DFT results

## diffusion of the interstitial H along the coincidence interface of Al3Sc(111) with N-terminated TiN(111), 1:4 supercell match, relative rotation 0°, with the strain (-3.4% and -3.4%) applied to TiN
PBEsol results
remark: the same calculation in r2SCAN missed its lab check; an idealized interface
energy barrier to migration along [10-1]: 0.63 eV
energy barrier to migration along [-12-1]: 0.63 eV
lowest-direction migration energy relative to bulk: 0.43 eV
migration barrier in the easiest direction minus the bulk's, plus the segregation energy: -0.34 eV

## HfC (Fm-3m, cubic), vacancy-assisted Ru migration, occupying the Hf lattice site, associated with a missing Hf atom
optB86b-vdW on r²SCAN geometries results
remark: not checked against measurements; a lower path may be missing; activation energies built on it missed their lab check
migration barrier in all three dimensions: 4.35 eV
highest saddle-point energy for solute jumps, relative to the most stable solute–vacancy pair: 3.51 eV

## diffusion of the pair of substitutional As and a vacancy on Si sites in bulk fluorite CoSi2
r²SCAN results
remark: not checked against measurements
migration energy: 2.01 eV

## HfN (Fm-3m, cubic), Rh hopping between interstitial positions
r²SCAN results
remark: not checked against measurements
migration barrier in all three dimensions: 0.94 eV
solution energy at the highest saddle point, relative to bulk Rh: 9.08 eV
energy cost of the true interstitial over the most stable form, where it replaces a host atom on its site: 0.65 eV
diffusion barrier between interstitial sites, excluding paths that rest on a host atom's site: 0.29 eV